{"formula": "Zn4Se3S", "sg": "P-43m", "xc": "DFT-HSE06", "heat of formation [eV per atom]": -0.89}
{"formula": "Cs10AsNS8Cl4", "sg": "Imm2", "xc": "HSEsol", "heat of formation [eV per atom]": -1.14}
{"formula": "Pr2Ni2Hg", "sg": "Cmmm", "xc": "DFT-r2SCAN", "heat of formation [eV per atom]": -0.40}
{"formula": "La2Te", "sg": "I4/mmm", "xc": "r2SCAN+rVV10", "heat of formation [eV per atom]": -1.24}